Computed values

Calculations on Si4GeSn3 in R3 with HSE06 hybrid DFT yield a D(E) averaged from about 0.2 eV below to about 0.2 eV above E_F of 0.232 states/eV per atom. With DFT (PBEsol), we obtain for YZrTi2P2 in I4mm a V/N of 17.1 Å³ per atom. Calculations on Mn2CoAl in F-43m (-1% uniaxial strain parallel to [001]) with r2SCAN meta-GGA (remark: without LO-TO splitting) yield a highest optical phonon frequency at Γ of 338 1/cm. With HSE06 hybrid DFT, we obtain for BaLa2Ag in P4mm a Debye characteristic temperature from elastic data of 143.1 K. Calculations on NaAgAl2S2Te2 in C2 with r2SCAN meta-GGA yield a calculated E_g of 2.30 eV. Calculations on Na2RbRhCl6 in R3 with r2SCAN meta-GGA (remark: doubtful) yield an effective mass of electrons of 3.54 m₀. With PBE0, we obtain for CsTlLi2Sn2S4 in Cm (remark: doubtful: it relaxed to a cell whose proportions differ from the given one's by over 8%) a V/N of 28.9 Å³ per atom. With PET-OMAD-S (machine-learned potential), we obtain for Ru2GaAl in Fm-3m (on the lattice of Co2GaAl) a lowest optical phonon frequency at Γ (imaginary shown as negative) of 241.6 1/cm.